Calculated properties

| formula | space group | case | theory | remark | result |
|---|---|---|---|---|---|
| Ni4Ta2O9 | P-3c1, #165 | - | DFT (r2SCAN) | - | volumetric mass density 7.83 g/cm3; formation energy with respect to competing phases 19 meV per atom; cohesive energy (E_coh) 6.07 eV atom⁻¹ |
| Zn3Se2S | Cc | (010) surface | DFT (r2SCAN) | on (010), next to Se and Zn | r²SCAN barrier height ΔE‡ for dissociating adsorbed H2 1.13 eV; r2SCAN activation energy for H2 dissociation from the gas phase 1.072 eV; r²SCAN co-adsorption energy of adjacent H2 fragments 0.95 eV; r2SCAN TS energy for H2 dissociation relative to the gas-phase molecule and clean surface 1.07 eV |
| InAl3P4 | P-43m, #215 | Cu replacing In (Cu_In) | r2SCAN, against HSE06's band edges | - | donor level below the CBM 2.20 eV; acceptor ionisation energy (E_A − E_V) 0.83 eV; deepest defect level measured from the nearest band edge 1.06 eV; defect PL peak position 1.17 eV; classical capture barrier height in the configuration coordinate diagram 1.93 eV |
| AgAu3S2 | R-3m, #166 | - | DFT (r2SCAN) | - | net magnetic moment μ 0.0 Bohr magnetons per atom |